First-principles data

Task: estimate the HSE06 hybrid DFT result for a neutral N vacancy (site 4 of 6) in Sc3GaAl2N6 [Pm] (24-atom cell).
Answer: computed max. energy gap near EF 1.526 eV and computed HOMO-LUMO gap 0.000 eV

Q: What does r2SCAN meta-GGA give for the (110) surface of CoAg3Zn4 [P4/mmm] (10.1 Å film)?
A: The work function is 4.5 eV.

Q: What does PBEsol+DMFT give for a neutral magnesium vacancy in Mg₂Cr₃GaS₈ [R3̄m] (28 atoms per supercell) (remark: not the ground state)?
A: The largest long-lived d-shell local moment in the paramagnetic state is 3.127 Bohr magnetons and the largest equal-time local magnetic moment of any d shell is 3.340 Bohr magnetons.

Q: What does HSE06 hybrid DFT give for SmS2 [P21/c]?
A: The magnetic moment is 1.7 Bohr magnetons per atom.

Q: What does r²SCAN+SOC give for a neutral carbon vacancy (next to 3 Ta and 3 Ti) in TiTa₅Al₂C₄ [P3̄m1] (48 atoms per supercell)?
A: The average DOS within approximately ±0.4 eV of the Fermi level is 0.243 states/eV per atom.

Q: What does PET-OMat-S (machine-learned potential) give for Ta substituting for Zr (site 3 of 3) in HfZr5In6 [Immm] (1 in 15)?
A: The substitution energy E_sub is 1.1 eV.

Q: What does r²SCAN+SOC give for a neutral titanium vacancy (site 2 of 3) in HfTi₅N₄ [P1̄] (30-atom supercell, referenced to the pure elements) (remark: doubtful: it includes the strain energy of another functional's geometry)?
A: The energy of formation is 3.1 eV.

Q: What does r2SCAN meta-GGA give for an iron-on-nickel substitution (next to 6 Co, 4 Cr and 2 Ni) in Cr₂Co₃Ni₃ [Pmmm] (1 of 12 replaced)?
A: The largest local spin magnetic moment μ_spin is 2.808 Bohr magnetons.

Task: estimate the PET-OMat-S (machine-learned potential) result for Hf₄MnFe₃ [P4/mmm].
Answer: ΔHf -0.3 eV atom⁻¹

Task: estimate the r2SCAN meta-GGA result for the (101) VPd₃Cu₂ surface [P4/mmm] (thickness t = 13.2 Å).
Answer: surface energy σ 1.9 J m-2

Task: estimate the HSE06 hybrid DFT result for CsLiTeBr₅Cl [P1].
Answer: ΔHf -1.1 eV atom⁻¹

Q: What does HISS give for C₂N₂H₅Cl [Cmc2₁] (remark: doubtful)?
A: The CBM effective mass is 2.59 mₑ.

Q: What does r2SCAN meta-GGA give for an aluminum-on-iron substitution in FeGa₅ [I4/mcm] (1 of 8 replaced)?
A: The cell length a is 6.359 Å, the c lattice constant is 9.631 Å, the average distance from the impurity site to the 10 nearest atoms is 2.695 Å and the per-atom volume change ΔV/V0 is 1.693 %.

Task: estimate the DFT (PBEsol) result for CuAs3O8 [C2/m].
Answer: computed HOMO-LUMO gap 0.000 eV

Q: What does DFT (PBEsol) give for SrNiCu₂Ga₄ [R3̄m]?
A: The lowest q = 0 optical phonon frequency ν_opt (minus sign if imaginary) is 66.01 1/cm.

Q: What does r²SCAN+SOC give for Ba₂Sr₂Bi₂S [I4/mmm]?
A: The ΔHf is -1.5 eV atom⁻¹.

Q: What does HSE06 hybrid DFT give for a phosphorus-on-nitrogen substitution (site 5 of 5) in Hf₄Zr₃C₂N₅ [I4mm] (20% P doping)?
A: The average DOS within approximately ±0.4 eV of the Fermi level is 0.233 states/eV per atom.

Q: What does MACE-MPA-0 (machine-learned potential) give for Sn₃AsTe₂ [I4/mmm]?
A: The ΔHf is -0.2 eV atom⁻¹.

Task: estimate the HSE06 hybrid DFT result for a gold-on-zinc substitution in Zn₂Sn₂As₃Sb [C2] (1 of 8 replaced).
Answer: computed HOMO-LUMO gap 0.000 eV

Task: estimate the HSE06 hybrid DFT result for Zn8S7Se [P-4m2].
Answer: computed max. energy gap near EF 3.131 eV and computed HOMO-LUMO gap 3.131 eV

Task: estimate the rVV10 result for a nanosheet of Ag₂TcBr₆ [R3̄] (1-layer).
Answer: energy of cleavage 0.3 J m-2

Q: What does MS-PBEl give for K₃Ag₂F₇ [Ccce] (remark: doubtful: it includes the strain energy of another functional's geometry)?
A: The ΔHf is -1.9 eV atom⁻¹.

Task: estimate the r2SCAN meta-GGA result for a neutral titanium vacancy (site 4 of 4) in Ti₃Ru₂ [P4/mmm] (40 atoms per supercell).
Answer: average displacement of first-nearest-neighbor atoms away from the defect site 0.015 Å and largest displacement of a host atom 0.104 Å

Task: estimate the HISS result for the (001) MgAl₂GeO₆ surface [C2/c] (thickness t = 10.0 Å).
Answer: ionization potential (IP) 8.9 eV